{"compound": "TiSi4C5", "space_group": "I-4m2", "method": "PET-OMAD-S (machine-learned potential)", "elastic constant C44 [GPa]": 74.01, "Poisson's ratio (Hill average)": 0.291, "longitudinal speed of sound in a polycrystal [km/s]": 9.895, "transverse speed of sound in a polycrystal [km/s]": 5.370, "elastic Debye temperature [K]": 805.5}
{"compound": "LuIr2Al3 intermetallic", "space_group": "No. 191", "method": "MACE-MPA-0 (machine-learned potential)", "elastic constant C44 [GPa]": 64.17, "Poisson's ratio (Hill average)": 0.298, "longitudinal speed of sound in a polycrystal [km/s]": 4.604, "transverse speed of sound in a polycrystal [km/s]": 2.468, "elastic Debye temperature [K]": 319.8}